Simulation summary

At the r2SCAN on HSE06 geometries level, O on the N site neighboring O on the N site (ON–ON) in wurtzite aluminum nitride (P6_3mc) (charge +1, spin 1/2, about Cs symmetry, nucleus: O with 4 Al at 1.87 to 2.00 Å, part of the defect, 2.0 Å from the atom with the most spin, mean of 2 alike) (remark: this charge is never the stable one) shows an e²qQ/h for ¹⁷O of -0.60 MHz and a spin-up minus spin-down electron count in the atom's Voronoi cell of 0.094 electrons.

At the harmonic transition-state theory on r2SCAN+rVV10//rev-vdW-DF2 level, the reaction RuH2(PF3)4* → RuH(PF3)4* + H* on Al-terminated RuAl(100) precovered with 4.3 C2H5 per nm² (1.61 nm² surface supercell) (remark: the same calculation in rev-vdW-DF2 missed its lab check on clean surfaces' barriers; the program warned about an electronic state; may be too fast, as any rise to the separated fragments isn't counted) shows a log10(reaction probability per collision from the gas) at 300 °C, site blocking by the layer ignored of -10.9.

At the rev-vdW-DF2 level, adsorbed SiHCl2 on Si-terminated NbSi2(10-12) carrying 6.5 pre-adsorbed Br per nm² (1.53 nm² surface supercell) (remark: the surface itself rearranges) shows an adsorbate net charge from Bader charge analysis of -0.31 e, an adsorption-induced work function shift Δφ of 0.14 eV and a highest-frequency harmonic mode of the adsorbate of 2138 1/cm.

According to DFT (PBEsol), polar Pca2₁ HfO2 with cation-site fractions of 6.25% Sr and 6.25% Mo (cell and ions relaxed to zero stress, single Hf28Sr2Mo2O64 SQS cell) (remark: not checked against measurements; uncertain, as one strain is very soft) has an isotropic aggregate bulk modulus, (KV + KR)/2 of 188 GPa and a modulus of rigidity (Hill average) of 96 GPa.

According to harmonic transition-state theory on rev-vdW-DF2, the reaction Co(acac)3* → Co(CH3C(O)CHC(CH2)O)(acac)2* + H* on Co/Si-terminated CoSi(100) precovered with 2.6 CH3 per nm² (1.56 nm² cell, acac: acetylacetonate) (remark: this method missed its lab check on clean surfaces' barriers; may be too fast, as any rise to the separated fragments isn't counted) has a base-10 logarithm of the forward reaction rate constant in s⁻¹ at 200 °C of 6.2, a base-10 logarithm of the forward reaction rate constant in s⁻¹ at 300 °C of 7.2 and a base-10 logarithm of the forward reaction rate constant in s⁻¹ at 400 °C of 7.9.

At the rev-vdW-DF2//r2SCAN+rVV10 level, the reaction B(CH3)3(g) → B(CH3)2* + CH3* (dissociative adsorption) at the two atoms of one dimer (bare Si and bare Si) on otherwise H-terminated 3C-SiC(001)-(2×1) surface (surface cell area 1.52 nm²) (remark: not checked against measurements) shows an adsorption energy before reaction (negative if bound) of -0.53 eV and an E(product) − E(separated reactants) of -2.40 eV.

At the TASK level, a V_O–S pair near the orthorhombic Hf0.5Zr0.5O2(100)/amorphous SiO2 heterointerface (d = 0.7 Å from interface 1, in the o-Hf0.5Zr0.5O2 region) (remark: one site in one model; a metastable level in HSE06; the same calculation in HSE06 missed its lab check) shows a trap energy above the o-Hf0.5Zr0.5O2 valence band maximum, +2/+1 transition of 2.15 eV and a trap energy above the o-Hf0.5Zr0.5O2 valence band maximum, +1/0 transition of 1.26 eV.

At the r2SCAN+rVV10 level, HfCp2Cl2 adsorbed on bare Ru(0001) (coverage 0.99 per nm², intact) (remark: this method missed its lab check; partly dissociated, with a bond stretched by over 18%) shows an adsorption energy, defined as E(adsorbate/surface) − E(surface) − E(free adsorbate) of -3.63 eV.

According to r2SCAN+rVV10, one H2 molecule in a-Si:H with 10 at.% H (H12Si108 model) (at one cell's bottleneck, in a ring of 13 Si atoms, centred 1.4 Å from the nearest atom of the undisturbed glass, closest contact H to H 1.62 Å, at the transition state) (remark: a learned potential made the glass; for the intact gas, which may also react with the glass) has a highest harmonic eigenfrequency of the guest with the glass immobilised of 4300 1/cm, a rigid-host harmonic frequency ω of guest mode 2 (in descending order of frequency) of 770 1/cm, a 3rd highest harmonic eigenfrequency of the guest with the glass immobilised of 470 1/cm and a 4th highest harmonic frequency of the guest (host atoms fixed) of 250 1/cm.

At the r2SCAN meta-GGA level, an O atom (bonded to 1 Ga and 3 Zn at 1.87 to 2.15 Å) in amorphous gallium-zinc oxide (1:5 Ga:Zn) (defect-free, melt-quenched sample 5) (remark: such values missed their lab check; a learned potential made the glass) shows a C_Q(¹⁷O) of 3.03 MHz and an EFG tensor asymmetry of 0.73.

At the r2SCAN on HSE06 geometries level, La on Zr's site next to Sr on Hf's site in HfZrO4 (Pc) (polar orthorhombic phase, Hf and Zr in alternate (001) planes, charge 0, spin 1/2, about C1 symmetry, nucleus: Zr with 8 O at 2.03 to 2.59 Å, 2.2 Å from the atom with the most spin) (remark: the defect's images may have set the spin's place; the isotropic part lacks core polarization; in a test radical the isotropic part was over 25% off the all-electron value) shows a b(⁹¹Zr) (axial hf coupling, A∥ = a + 2b) of 0.64 MHz.

At the HSE06 hybrid DFT level, substitutional S at the C site near the interface between SiO2 and the polar faces of 4H-SiC (SiO2 on silicon-face (0001) 4H-SiC, site in the SiC 1.2 Å away from interface 1, with 4 nearest-neighbour Si) (remark: one site in one model; this method missed its lab check) shows an effective correlation energy U for defect charge q = +1 of -0.01 eV.

According to ωB97M-V/C-PCM//B3LYP-D4, acid hydrolysis of the Zr–O bond in the ZrO2 cluster model Zr(OH)3-OZr(OH)3 by aqueous H3O⁺ (4 more waters included explicitly, 1 mol dm⁻³ etchant, proceeds by hydrolysis) (remark: this method missed its lab check; the change with temperature is unreliable; the metal has fewer neighbors than in many solids, so may react far more easily than its film; the metal may hold too few waters; ωB97M-V's barriers on metals are below measured ones; forms with a further bridge, which can be much lower, were left out) has a log10(k_Eyring/s⁻¹) per bond at 80 °C with 1 mol/L etchant of 3.2 and a log10(k_Eyring/s⁻¹) per bond at 160 °C with 1 mol/L etchant of 4.9.

At the r2SCAN meta-GGA level, an O atom (bonded to 3 In and 1 Zn; 3.28 Å from the defect) at an O vacancy holding one H (charge +1; as H on metal; the missing O was bonded to 3 In and 1 Zn; nearest metals Zn at 2.0 Å, In at 2.1 Å, In at 2.2 Å, In at 2.8 Å and In at 3.5 Å) in amorphous In-Zn oxide (In:Zn = 2:1) (remark: not checked against measurements; a learned potential made the glass; without the cell's charged background, about 0.2 eV higher per unit of positive charge; with the core hole its sign may differ) shows an initial-state contribution to the O 1s binding energy shift from the average over O atoms in the defect-free film of -0.29 eV and an initial-state contribution to the O 1s binding energy shift, referenced to the same atom with no defect present of 0.16 eV.

At the r2SCAN+rVV10 on r2SCAN geometries level, the recoil ejection of Cl from the surface of initially bare Cu(111), then modified (added Cl: 9.1 per nm²) (kick along the outward normal to the Cl atom, which has 3 Cl-Cu bonds to the surface and is outermost, 0.66 nm² cell at 0 K) (remark: the same calculation in r2SCAN missed its lab check on differences between elements' cohesive energies) shows an unrelaxed removal energy of neutral Cl (all atoms fixed) of 2.89 eV.

According to r2SCAN meta-GGA, one impact of a neutral 25 eV He atom on clean W(100) (at normal incidence, lateral offsets 0.55 Å from W at the top and 1.49 Å from W 1.5 Å down from the top, surface at 0 K, at F_max on the projectile) (remark: not checked against measurements; one trajectory, not a mean) has a system potential energy measured from that of the unperturbed target and the free projectile of 18.53 eV.

At the RPBE on rescaled r2SCAN geometries level, diffusion of interstitial S in Ti (titanium) (P6_3/mmc) (remark: not checked against measurements) shows a 3D migration energy barrier Em without zero-point correction of 1.49 eV and a 3D diffusion barrier with r2SCAN zero-point correction of 1.47 eV.

According to rev-vdW-DF2, RuCl4(ads) → RuCl3(ads) + Cl(ads) over Cl-precovered (6.2 per nm²) Ru/Si-terminated RuSi(110) of the CsCl type (0.97 nm² surface supercell) (remark: this method missed its lab check on clean surfaces' barriers; the surface itself rearranges; the layer rearranges into a higher form than its reference, and a lower one may exist; an adsorbed state may be short-lived; the saddle has no imaginary mode on a rigid slab; the search may have missed a lower arrangement of the layer) has an activation energy (Ea) relative to the adsorbed reactant state of 0.17 eV.

According to r2SCAN+rVV10, fluorinated MgO(111), with 13.1 bridging F per nm², after adsorbing 8.7 HF per nm² (0.92 nm² cell) (remark: a rebuilt layer, which a real surface needn't reach) has a Q_Bader (mean) of added H bound to 1 O of 0.60 e and a ⟨d(H–O)⟩ for added H bonded to 1 O of 0.967 Å.

According to PBEsol on HSE06 geometries, Li on the Ga site neighboring Al on the Ga site (LiGa–AlGa) in monoclinic gallium(III) oxide (charge +1, spin 3/2, on the Ga site with 4 O at a mean 1.84 Å and the Ga site with 6 O at a mean 2.00 Å, about C1 symmetry, nucleus: Ga with 4 O at 1.82 to 1.89 Å, 3.64 Å from the atom with the most spin) (remark: the ground state is unsure) has a spin-up minus spin-down electron count in the atom's Voronoi cell of -0.004 electrons.

According to HSE06 ΔSCF on r2SCAN+rVV10 geometries, an In atom (bonded to 2 O of the surface) of the adsorbed product of the step O-H* + InCp → O-In* + CpH on hydroxylated wz-ZnO(0001) (5.6 μ-OH nm⁻²) (surface concentration Γ = 0.92 nm⁻²) (remark: not checked against measurements; the slab has an unscreened polarization field; the product may have lower forms) has a core-level In 3d5/2 binding-energy shift (relative to In bonded to 5 C in gaseous InCp) of -2.89 eV.

According to r2SCAN-D4/SMD//B3LYP-D4, the aqueous cleavage of the Si-O bond of Si(C(CH3)3)(CH3)2-OSiH3 (a cluster model of a silylated oxide or low-k film) by F⁻ (3 further explicit waters, etchant at 1 mol/L, associative path) (remark: this method missed its lab check; the change with temperature is unreliable) has a log10(k_Eyring/s⁻¹) per bond at 80 °C with 1 mol/L etchant of -4.5.

At the binary-encounter-Bethe (BEB) theory on Hartree-Fock orbitals with an ωB97M-V threshold level, gaseous In(CF3)3 (name: tris(trifluoromethyl)indium) (remark: this method missed its lab check; its ionization threshold is unsure) shows a total electron ionization (EI) cross-section maximum of 15.6 Å².

According to HSE06 ΔSCF on r2SCAN+rVV10 geometries, an N atom (in C5H9N2, which has no bond to the surface; bonded to 3 C; one of 2 alike) of reacted 1,3-dimethylimidazol-2-ylidene (turned into C5H9N2 (with H from the slab, with no bond to the surface)) on amorphous SiO2 with 2.1 OSiMe3 and 2.1 OH per nm² (coverage 0.69 per nm²) (remark: not checked against measurements; one small patch, and a learned potential made the glass; the surface is metastable, as it has a lower form; other products may be lower) has a ΔBE of N 1s vs. 3-fold C-coordinated N in gas-phase IMe carbene of 1.37 eV.